non-crystalline InGaZnO4 formed by cooling at 270 kelvin per picosecond, O atom (neighbours Ga at 1.87 Å (which has 4 O), In at 2.14 Å (6 O), In at 2.25 Å (6 O), In at 2.33 Å (6 O)), quenched, defect-free, sample ID 3, 1 eV broadening applied, energy calibrant: measured ZnO peak by r²SCAN with half a core hole (remark: not checked against measurements; a learned potential made the glass) -> peak cross-section of the O K-edge absorption (1st of 3 peaks) 1.10 Mb, peak cross-section of the O K-edge absorption (2nd of 3 peaks) 1.50 Mb, peak cross-section of the O K-edge absorption (3rd of 3 peaks) 0.38 Mb